Computed values

amorphous InGaZnO4 generated with a cooling rate of 270 K/ps, O atom (neighbours Ga at 1.93 Å (which has 5 O), Zn at 2.04 Å (4 O), In at 2.19 Å (6 O), In at 2.22 Å (6 O)), quenched structure 4, no defects, broadening of 1 eV, energy axis shifted so the ZnO peak matches experiment / r2SCAN with a full core hole (remark: such values missed their lab check; a learned potential made the glass) / onset energy of the oxygen K-edge NEXAFS spectrum at the 0.25 Mb level: 532.22 eV / O K-edge XAS intensity-weighted average energy (IWAE, 528–548 eV): 538.42 eV / O K-edge XANES peak energy (peak 1 of 2): 533.9 eV / O K-edge XAS peak position (peak 2 of 2): 539.4 eV